First-principles data

Task: estimate the r²SCAN result for Y3Pd2Mg4 [C2/m].
Answer: theoretical density 4.464 g/cm^3, average nearest-neighbor distance 2.860 angstrom, unit-cell parameter a 14.28 angstrom, lattice constant b 3.873 angstrom, lattice parameter c 9.754 angstrom and β (conventional cell) 127.3 degrees

Task: estimate the r²SCAN result for Mg6Ba5 [P-6m2].
Answer: theoretical density 3.103 g/cm^3, average nearest-neighbor distance 3.492 angstrom, unit-cell parameter a 6.510 angstrom, lattice parameter c 12.14 angstrom and Mg-site bond distance averaged over the first neighbor shell 3.483 angstrom

Q: What does r²SCAN give for Cu3Au-type Cu3Pd (+1.5% uniaxial strain along [110])?
A: The theoretical density is 9.877 g/cm^3, the average nearest-neighbor distance is 2.597 angstrom, the shortest Pd–neighbor distance in the first coordination shell is 2.597 angstrom, the maximum distance from Pd to its first-shell neighbors is 2.639 angstrom and the average lateral strain is -0.515 %.

Task: estimate the PBEsol result for Ir2CoCr13 [P4/mmm] (remark: doubtful).
Answer: theoretical density 9.939 g/cm^3, average nearest-neighbor distance 2.437 angstrom, unit-cell parameter a 5.727 angstrom, lattice parameter c 5.701 angstrom and Cr-site bond distance averaged over the first neighbor shell 2.594 angstrom

Q: What does r²SCAN give for InHf3 [P63/mmc]?
A: The theoretical density is 12.52 g/cm^3, the average nearest-neighbor distance is 3.120 angstrom, the unit-cell parameter a is 6.252 angstrom, the lattice parameter c is 5.096 angstrom and the average Hf-site bond length (12 nearest neighbors) is 3.125 angstrom.

Q: What does r²SCAN give for ZrLuNO2 [Imma]?
A: The theoretical density is 7.978 g/cm^3, the average nearest-neighbor distance is 2.137 angstrom, the unit-cell parameter a is 5.665 angstrom, the lattice constant b is 8.216 angstrom, the lattice parameter c is 5.583 angstrom and the average Zr-site bond length (6 nearest neighbors) is 2.129 angstrom.

Q: What does PBEsol give for BiAuEu [P63/mmc]?
A: The theoretical density is 11.60 g/cm^3, the average nearest-neighbor distance is 2.994 angstrom, the unit-cell parameter a is 4.818 angstrom, the lattice parameter c is 7.946 angstrom and the average Au-site bond length (3 nearest neighbors) is 2.782 angstrom.

Q: What does r²SCAN give for Ba3GeS4 [P4/mmm]?
A: The theoretical density is 4.186 g/cm^3, the average nearest-neighbor distance is 2.965 angstrom, the unit-cell parameter a is 4.428 angstrom, the lattice parameter c is 12.40 angstrom and the average Ge-site bond length (6 nearest neighbors) is 3.041 angstrom.

Task: estimate the r²SCAN result for VNb6 [C2/m].
Answer: theoretical density 8.312 g/cm^3, average nearest-neighbor distance 2.785 angstrom, unit-cell parameter a 10.29 angstrom, lattice constant b 3.263 angstrom, lattice parameter c 7.326 angstrom and β (conventional cell) 98.75 degrees

Task: estimate the PBEsol result for GaAuTe2 [I4/mcm].
Answer: theoretical density 9.337 g/cm^3, average nearest-neighbor distance 2.832 angstrom, unit-cell parameter a 7.288 angstrom, lattice parameter c 6.990 angstrom and average Au-site bond length (10 nearest neighbors) 3.220 angstrom

Task: estimate the r²SCAN result for MoPdS4 [P21/c].
Answer: theoretical density 5.464 g/cm^3, average nearest-neighbor distance 2.322 angstrom, unit-cell parameter a 5.774 angstrom, lattice constant b 5.878 angstrom, lattice parameter c 5.921 angstrom and β (conventional cell) 91.04 degrees

Task: estimate the r²SCAN result for B2 PdAl [Pm-3m] (+1.6% biaxial strain in the (001) plane) (remark: doubtful: the k-mesh, or the interpolation on it, may be too coarse).
Answer: theoretical density 7.733 g/cm^3, average nearest-neighbor distance 2.651 angstrom, shortest Al–neighbor distance in the first coordination shell 2.651 angstrom, maximum distance from Al to its first-shell neighbors 2.651 angstrom and strain along the (001) plane normal -2.343 %
When unstrained PdAl (cubic, Pm-3m) is measured, the density is 7.812 g/cm³ (phase stable above 1128 K, X-ray).

Q: What does r²SCAN give for ordered CdS0.75Te0.25 [Cmmm]?
A: The theoretical density is 6.256 g/cm^3, the average nearest-neighbor distance is 2.770 angstrom, the unit-cell parameter a is 7.985 angstrom, the lattice constant b is 11.26 angstrom, the lattice parameter c is 3.977 angstrom and the average Cd-site bond length (6 nearest neighbors) is 2.818 angstrom.

Q: What does r²SCAN give for Co5V4Nb [P4/mmm]?
A: The theoretical density is 8.236 g/cm^3, the average nearest-neighbor distance is 2.494 angstrom, the unit-cell parameter a is 2.636 angstrom, the lattice parameter c is 17.15 angstrom and the average Co-site bond length (12 nearest neighbors) is 2.569 angstrom.

Task: estimate the HSE06 result for ordered Sc0.6Al0.4N [I-4m2].
Answer: theoretical density 3.378 g/cm^3, average nearest-neighbor distance 2.009 angstrom, unit-cell parameter a 3.298 angstrom, lattice parameter c 23.40 angstrom and average Al-site bond length (4 nearest neighbors) 1.932 angstrom

Task: estimate the r²SCAN result for MoZr4N5 [R-3m].
Answer: theoretical density 7.558 g/cm^3, average nearest-neighbor distance 2.256 angstrom, unit-cell parameter a 3.230 angstrom, lattice parameter c 38.73 angstrom and average Mo-site bond length (6 nearest neighbors) 2.227 angstrom